Crystal; System; Method; Remark; Log10 of the uptake rate on TiN(100) over that on Si3N4 (150 °C); Log10 of the uptake rate on TiN(100) over that on Si3N4 (250 °C)
clean TiN(100) vs. amorphous Si3N4 (4.3 NH2/nm², 4.3 NH/nm²); "initial uptake of RuO4 after the inhibitor pyridine (100 Pa; a layer with a one-molecule gap in each cell wherever it stays), at 10 Pa precursor"; transition-state theory on optB88-vdW//r²SCAN+rVV10 (no better than guessing on published processes); "r2SCAN+rVV10 missed its lab check on sticking probabilities; first steps on ideal surfaces, not a film's selectivity; one patch of a glass that a learned potential made; the slab has a lower form; this approach missed its lab check on selectivity; uptake on TiN(100) may be too high"; 7.9; 7.3